We ran r2SCAN meta-GGA on Ga5P3SSe2 (space group Pmm2) and found that its single-axis rms displacement u_rms (Ga, 0 K) is 0.043 Å, its single-axis rms displacement u_rms (P, 0 K) is 0.047 Å, its single-axis rms displacement u_rms (Se, 0 K) is 0.042 Å and its single-axis rms displacement u_rms (S, 0 K) is 0.057 Å.
We ran r2SCAN+rVV10 on Sr2ScGaSe5 (space group Cmc21) and found that its single-axis rms displacement u_rms (Sr, 0 K) is 0.045 Å, its single-axis rms displacement u_rms (Sc, 0 K) is 0.048 Å, its single-axis rms displacement u_rms (Ga, 0 K) is 0.044 Å and its single-axis rms displacement u_rms (Se, 0 K) is 0.043 Å.
When MnSe4TiV (space group Cm) is calculated with r2SCAN meta-GGA, the single-axis rms displacement u_rms (Mn, 0 K) is 0.051 Å, the single-axis rms displacement u_rms (Ti, 0 K) is 0.046 Å, the single-axis rms displacement u_rms (V, 0 K) is 0.045 Å and the single-axis rms displacement u_rms (Se, 0 K) is 0.041 Å.
We ran r2SCAN meta-GGA on Cu2HgS2Se2Si (space group Fmm2) and found that its single-axis rms displacement u_rms (Cu, 0 K) is 0.055 Å, its single-axis rms displacement u_rms (Hg, 0 K) is 0.045 Å, its single-axis rms displacement u_rms (Si, 0 K) is 0.048 Å, its single-axis rms displacement u_rms (Se, 0 K) is 0.042 Å and its single-axis rms displacement u_rms (S, 0 K) is 0.051 Å.
We ran r2SCAN+rVV10 on AgAs3Sn2 (space group Cc) and found that its single-axis rms displacement u_rms (Ag, 0 K) is 0.050 Å, its single-axis rms displacement u_rms (Sn, 0 K) is 0.041 Å and its single-axis rms displacement u_rms (As, 0 K) is 0.045 Å.
We ran r2SCAN+rVV10 on Ba2GaS5Sc (space group Cmc21) and found that its single-axis rms displacement u_rms (Ba, 0 K) is 0.039 Å, its single-axis rms displacement u_rms (Sc, 0 K) is 0.047 Å, its single-axis rms displacement u_rms (Ga, 0 K) is 0.044 Å and its single-axis rms displacement u_rms (S, 0 K) is 0.053 Å.
When FeZr2S4 (space group Cm) is calculated with r2SCAN meta-GGA, the single-axis rms displacement u_rms (Fe, 0 K) is 0.043 Å, the single-axis rms displacement u_rms (Zr, 0 K) is 0.038 Å and the single-axis rms displacement u_rms (S, 0 K) is 0.048 Å.
We ran r2SCAN+rVV10 on AgAlSeTe (space group I212121) and found that its single-axis rms displacement u_rms (Ag, 0 K) is 0.056 Å, its single-axis rms displacement u_rms (Al, 0 K) is 0.054 Å, its single-axis rms displacement u_rms (Te, 0 K) is 0.042 Å and its single-axis rms displacement u_rms (Se, 0 K) is 0.047 Å.